DFT results

formula & symmetry & functional & result \\
\hline
RbCdZrF7 & Cmcm & PBE0 & formation energy per atom -3.32 eV atom⁻¹ \\
TcMnLa2O6 & P2_1/c & r²SCAN+U & calculated VBM–CBM gap 1.64 eV \\